{"formula": "S diffusion along the Σ5 (310)[001] symmetric tilt grain boundary in fcc Rh", "xc": "DFT-PBEsol", "remark": "the same calculation in r2SCAN missed its lab check", "migration energy of the S–vacancy pair on Rh sites along [001] [eV]": 1.27, "migration energy of the S–vacancy pair on Rh sites along [1-30] [eV]": 1.17, "migration energy of the S interstitial or interstitialcy along [001] [eV]": 1.43, "migration energy of the S interstitial or interstitialcy along [1-30] [eV]": 1.43}